With DFT-HSE06, we obtain for monoclinic Al5Zn3SiSb3Te4 (Pm) (wavelength: 258) a 258 nm refractive index calculated with the HSE06 hybrid functional of 3.10 and a HSE06 birefringence at 258 nm of 0.235.